First-principles data

With HISS + one-dimensional multiphonon theory with HSE06 coupling, we obtain for a vacancy of Hf in HfO2 [Pca21] (net spin 1 μB at charge -3 and 0 μB at charge -4, in a metastable form at charge -4) (remark: one charge is never the lowest (negative U); from an extrapolated curve; other routes probably dominate; such values missed their lab check badly, and real capture can be far faster) a hole capture cross section by direct multiphonon emission at 300 K for the defect in charge state -4 of 5.5e-16 cm². With HISS + one-dimensional multiphonon theory with HSE06 coupling, we obtain for a pair made of manganese replacing gallium and a gallium monovacancy in GaN (overall spin moment 4 μB when the defect charge is +1, 5 μB when it is 0) (remark: a lower electronic state was found; the spin is unsure; from an extrapolated curve; such values missed their lab check badly, and real capture can be far faster) a hole capture cross section by direct multiphonon emission at 300 K for the defect in charge state 0 of 2.2e-14 cm². Calculations on iron replacing gallium in InGaZnO4 [P2/m] (cation-ordered structure, total magnetic moment 4 μB for q = +1 and 5 μB for q = 0) with HSE06 + one-dimensional multiphonon theory (remark: other routes probably dominate; depends on where the coupling is taken; such values missed their lab check badly, and real capture can be far faster) yield a direct multiphonon electron capture cross-section at 300 K, charge state +1 of 1.2e-17 cm², a direct multiphonon electron capture cross-section at 150 K, charge state +1 of 6.7e-18 cm², a direct multiphonon electron capture cross-section at 450 K, charge state +1 of 2.8e-17 cm², a Cn (300 K, direct multiphonon capture, defect charge q = +1 before capture) of 2.9e-10 cm³/s and an activation energy of the electron capture cross-section near 300 K, charge state +1 of 0.05 eV. Calculations on gold replacing silicon in β-Si3N4 (overall spin moment 1 μB when the defect charge is -2, 0 μB when it is -3) with r2SCAN + one-dimensional multiphonon theory with HSE06 coupling (remark: from an extrapolated curve; other routes probably dominate; such values missed their lab check badly, and real capture can be far faster) yield a hole capture cross section by direct multiphonon emission at 300 K for the defect in charge state -3 of 9.5e-22 cm². Calculations on an iridium interstitial in 4H-SiC [P6_3mc] (N↑ − N↓ equivalent to 1 μB at q = +2 and 0 μB at q = +1, higher-lying local minimum at q = +2) with HISS + one-dimensional multiphonon theory with HSE06 coupling (remark: one charge is never the lowest (negative U); such values missed their lab check badly, and real capture can be far faster) yield a hole capture cross section by direct multiphonon emission at 300 K for the defect in charge state +1 of 4e-17 cm².